| crystal | space group | method | remark | E<sub>f</sub> [eV per atom] |
|---|---|---|---|---|
| ordered Ga<sub>0.8</sub>Al<sub>0.2</sub>P<sub>0.8</sub>As<sub>0.2</sub> | Imm2 | LDA | - | -0.4 |
| CsRbCd2P2 | P4mm | LDA | doubtful: it includes the strain energy of another functional's geometry | -0.4 |